crystal	symmetry	functional	bulk modulus [GPa]
CaCdGeP2	P63mc	PBE	50